MACE-MPA-0 (machine-learned potential) run on CoZnO2 (space group P3m1), ordered P3m1 structure with 17% unlike-atom pairs finished: cell volume per atom = 12 Å³/atom
PW91 run on LiHTaNbO6 (space group R3) finished: cell volume per atom = 10 Å³/atom
r²SCAN run on NiCu (space group P-6m2) finished: cell volume per atom = 11 Å³/atom
GGA-PBE run on TiCoSi (space group P-62m), ε_biax = +0.5% in the (0001) plane finished: cell volume per atom = 13 Å³/atom